Computed values

optB86b-vdW on r2SCAN geometries run on cubic Mo₃Si in Pm3̄n, no. 223 finished: formation energy = -0.31 eV/atom [expt.: formation enthalpy = -116.5 kJ/mol (cubic)]